formula  case  theory  remark  result
a free-standing (100) film of 6 cation layers cut from antipolar orthorhombic (Pbca) HfO2  indexed on a 10.0 × 5.2 × 5.0 Å cell, with 1 HF taken up on each face per 26 Å² cell  PBEsol on r²SCAN+rVV10 geometries  not checked against measurements; sensitive to the arrangement of H  magnitude of the vacuum potential step across the slab 0.00 eV
a 6-atom Pd cluster on monolayer WSe2  lowest form found, unreacted with the surface  rev-vdW-DF2  the same calculation in r2SCAN+rVV10 missed its lab check  energy gain per atom on clustering of isolated adatoms (positive if clustering is favourable) 0.49 eV; energy cost of splitting off one atom as an isolated adatom 0.77 eV; energy per metal atom referenced to the bulk phase of the metal 1.57 eV; E$_{b}$/n relative to isolated gas-phase atoms (positive = bound) 2.46 eV; fragmentation energy into adsorbed clusters of 4 and 2 atoms 1.42 eV; fragmentation energy into adsorbed clusters of 3 and 3 atoms 1.58 eV
polar orthorhombic (Pca21) HfO$_{2}$ with In on 6.25% of the cation sites and Nb on 6.25% of the cation sites  no applied stress, random alloy modelled by one Hf$_{28}$In$_{2}$Nb$_{2}$O$_{64}$ SQS, single-domain, axis convention: 1 the longest axis, 3 parallel to P on the fluorite-referenced branch  hybrid DFT (HSE06)  not checked against measurements  piezoelectric charge coefficient (d33) -1.7 pm/V; piezoelectric charge coefficient (d31) -6.0 pm/V; piezoelectric charge coefficient (d32) -1.2 pm/V; piezoelectric charge coefficient (d15) -4.4 pm/V; piezoelectric charge coefficient (d24) 5.9 pm/V; effective d33,f of a film clamped by its substrate, along c -3.44 pm/V
pair of (001) TiN electrodes separated by amorphous HfO$_{2}$ and amorphous SiO$_{2}$ (stack enriched in O by 1.7 atoms/nm²)  N atom (bonded to 1 Al at 2.02 Å, 4 Ti at 2.14 to 2.23 Å and 1 Hf at 2.33 Å; bonded to the added Al; in the electrode's outer plane against the amorphous HfO2) at Al on Ti's site (in the electrode's outer plane against the amorphous HfO2) in a stack  PBEsol ΔSCF on r²SCAN geometries  atoms' shifts narrowly missed their lab check; one small model of the interface  N 1s CLS vs. the same atom with the defect absent -0.23 eV; N 1s initial-state shift referenced to the same atom without the defect -0.32 eV; final-state (screening) contribution to the N 1s binding energy shift relative to the same atom in the defect-free structure 0.09 eV